* hydroxyl-covered monoclinic HfO2(-111) with OH densities of 2.3 nm⁻² (terminal) and 2.3 nm⁻² (bridging), surface Hf atom (bonded to 6 O, and to Cl of the adsorbate; 1.6 Å below the adsorbate-free surface's top heavy atom; one of 3 alike) beside intact adsorbed ZrCl4, coverage 0.76 per nm²: r²SCAN on r²SCAN+rVV10 geometries (remark: at best metastable, as a reacted form is lower; a bond of the surface opens) Bader charge of Hf (ground state) 2.63 e, Bader charge of Hf (with the core hole, counting its charge) 2.75 e, range of the initial-state Hf 4f7/2 shifts over the like atoms (highest less lowest) 0.31 eV
* am-Al2O3 with a surface OH concentration of 7.2 per nm², Hf atom (bonded to 10 C and 2 Cl, and to O of the surface) of intact adsorbed HfCp2Cl2, coverage 0.90 per nm²: r²SCAN on r²SCAN+rVV10 geometries (remark: one small patch, and a learned potential made the glass; the surface is metastable, as it has a lower form) Bader charge of Hf (ground state) 2.27 e, Bader charge of Hf (with the core hole, counting its charge) 2.15 e, adsorbate's gain of Bader electrons with the core hole (which overstates the charge transfer) 0.15